Si-site In complexed with H in the vicinity of the Si(001)–Si₄O₅N₂ interface, 3.4 Å into the Si from interface 1 | DFT-HSE06 (remark: one site in one model; not checked against measurements) | defect binding energy (positive if binding is favorable) relative to H_i placed 5.5 Å inside the Si, with the Fermi energy at the VBM of Si: 1.06 eV | E_bind w.r.t. interstitial H lying 5.5 Å into the Si (mid-gap Fermi energy in Si, positive for exothermic binding): 1.17 eV | energy released on capture of an interstitial H atom from 5.5 Å inside the Si (E_C − E_F = 0 in Si): 0.58 eV